Calculations on a (10-10) film of MgRh2 (about 13 Å thick) with HSE12s yield a N(E) within ~0.2 eV of E$_F$ of 0.483 states/eV per atom.
With DFT (PBEsol), we obtain for the point defect $\mathrm{Rh_{Si}}$ (4-fold site) in cubic Si$_3$N$_4$ (4.17% Rh doping) a total spin moment per cell of 1 Bohr magnetons and a maximum spin magnetic moment on a single atom of 0.433 Bohr magnetons.
With DFT (PBEsol), we obtain for La$_8$As$_3$NS$_3$ (R-3m) a N(E) within ~0.4 eV of E$_F$ of 0.617 states/eV per atom.
Calculations on the point defect $\mathrm{Pb_{In}}$ (6-fold site) in MgCdIn$_4$O$_8$ (C2/m) (1 in every 8 substituted) with r2SCAN meta-GGA yield a substitution energy of 2.67 eV.
With AK13, we obtain for the point defect $\mathrm{V_{O}}^{0}$ (next to 4 Ni and 2 Zn) in Ni$_4$ZnO$_5$ (C2/m) (calculated in a cell of 30 atoms) (remark: not the ground state) a total spin moment per cell of 22 Bohr magnetons and a maximum spin magnetic moment on a single atom of 1.671 Bohr magnetons.
Calculations on the (100) surface of TiPtPdAu (I-4m2) (3.9 Å film) with HSE06 hybrid DFT yield a N(E) within ~0.2 eV of E$_F$ of 0.715 states/eV per atom.
Calculations on the point defect $\mathrm{V_{Pd}}^{0}$ (site 2 of 3) in La$_2$Pd$_4$As$_3$P (P-4m2) (calculated in a cell of 40 atoms) with r2SCAN meta-GGA yield a N(E) within ~0.4 eV of E$_F$ of 0.376 states/eV per atom.
With HSE06 hybrid DFT, we obtain for Ti$_3$B$_4$ (Immm) a N(E) within ~0.4 eV of E$_F$ of 0.251 states/eV per atom.
With HSE06 hybrid DFT, we obtain for the (100) surface of AlSiP3 (Pnma) (11.7 Å film) (remark: doubtful: the cells may differ in a second way, such as a distortion that only some of them made, so their differences needn't come from the stated change) a surface energy of 0.90 J/m^2.
With r2SCAN meta-GGA, we obtain for CsOsF$_6$ (R-3m) a volume of 18.4 Å³/atom.
With BEEF-vdW, we obtain for Pt substituting for Au in Rb2AuBi (Cmcm) (1 in 8) (remark: doubtful: it includes the strain energy of another functional's geometry) a substitution energy of 0.78 eV.
With r2SCAN+SOC, we obtain for the point defect $\mathrm{V_{Ge}}^{0}$ in Ca$_2$Ir$_2$GeSi (P4mm) (calculated in a cell of 24 atoms) a N(E) within ~0.4 eV of E$_F$ of 0.476 states/eV per atom.
With PET-OMat-S (machine-learned potential), we obtain for Ti3Au4Al (I4/mmm) an enthalpy of formation of -0.42 eV atom⁻¹.
In experiments on undoped In2Ge2O7 (C2/m), the band gap is 4.43 eV. Calculations on the point defect $\mathrm{Te_{In}}$ in In$_2$Ge$_2$O$_7$ (I4$_1$/amd) (1 in every 8 substituted) with SOGGA11 yield a theoretical largest energy gap near the Fermi level of 1.931 eV and a theoretical E$_{LUMO}$ − E$_{HOMO}$ of 0.000 eV.
With DFT (PBEsol), we obtain for the (110) surface of CrRh4 (I4/m) (8.4 Å film) a total magnetic moment per atom of 0.21 μB per atom.
With r2SCAN+D3(BJ)-ATM, we obtain for SrCd$_2$ (Imma) a theoretical electronic band gap of 0.00 eV.
Calculations on a MgB(11-20) slab (R-3m) (slab thickness = 7.8 Å) with HISS yield a workfunction of 4.00 eV.
With optB88-vdW, we obtain for Sn substituting for Pt in PtSi2 (Pnnm) (1 in 8) a N(E) within ~0.4 eV of E$_F$ of 0.281 states/eV per atom.
Calculations on a CaSn$_2$Te$_3$(10-10) slab (P-3m1) (slab thickness = 7.7 Å) with DFT (PBEsol) yield a theoretical electronic band gap of 0.50 eV.
Calculations on FrLuS2 (R-3m) with PET-MAD-S 1.6 (machine-learned potential) yield a volume of 28.7 Å³/atom.
With EAM (force field), we obtain for Ta$_4$NiPt (I422) a volume of 16.6 Å³/atom.
With r2SCAN+D3(BJ), we obtain for a nanosheet of ZrP$_2$O$_6$F$_2$ (P-3m1) (layer count 1) an energy of cleavage of 0.27 J/m^2.
With r2SCAN+rVV10, we obtain for a Ti$_3$In$_3$Al$_2$(10-10) slab (P-62m) (slab thickness = 6.4 Å) a N(E) within ~0.2 eV of E$_F$ of 0.831 states/eV per atom.
Calculations on a CaLaZn(1 1 0) slab (I4mm) (slab thickness = 7.6 Å) with SevenNet-l3i5 (machine-learned potential) yield a surface energy of 0.42 J/m^2.
Calculations on a nanosheet of ZrS$_2$I$_2$ (C2/m) (layer count 1) with r2SCAN+D3(BJ)-ATM yield an enthalpy of formation of -1.26 eV atom⁻¹.
Calculations on the point defect $\mathrm{Cd_{Zn}}$ (site 1 of 2) in MgZn$_4$Te$_5$ (I-4m2) (1 in every 12 substituted) with DFT-LDA (remark: doubtful: it includes the strain energy of another functional's geometry) yield a substitution energy of -0.03 eV.
With HSE06 hybrid DFT, we obtain for Ge substituting for Si (site 2 of 2) in SiO2 (Cc) (1 in 16) (remark: doubtful: it includes the strain energy of another functional's geometry) a substitution energy of 3.89 eV.
With GAM, we obtain for the neutral cesium vacancy in CsMgBr3 (P63/mmc) (30-atom cell, from the pure elements) a ΔE$_f$ of 4.63 eV.
Calculations on BaRuP (P4/nmm) with r2SCAN meta-GGA yield a volume of 27.4 Å³/atom.
Calculations on Mg$_3$Pt$_4$Zn (I4/mmm) with HSE06 hybrid DFT yield a N(E) within ~0.4 eV of E$_F$ of 0.202 states/eV per atom.
With HSE06 hybrid DFT, we obtain for a V$_7$Ru$_5$(0 1 0) slab (Cmmm) (slab thickness = 12.6 Å) (remark: doubtful: it includes the strain energy of another functional's geometry) a surface energy of 2.64 J/m^2.
Calculations on the point defect $\mathrm{Zn_{Sn}}$ (next to 2 Bi, 6 Sc and 4 Sn) in Sc$_2$Sn$_3$Bi (I4$_1$/amd) (1 in every 12 substituted) with r2SCAN meta-GGA yield an a of 4.308 Å, a cell parameter along the c axis of 31.52 Å, a ⟨d$_{NN}$⟩ (dopant site, 12-fold coordination) of 3.215 Å and a relative change in mean atomic volume of -1.288 %.